Calculated properties

| formula | symmetry | theory | zinc 3d occupation number per atom | occupied Zn 3d band center relative to the Fermi level [eV] |
|---|---|---|---|---|
| Ca2MgZn9 | R-3m | r2SCAN | 10 | -7.62 |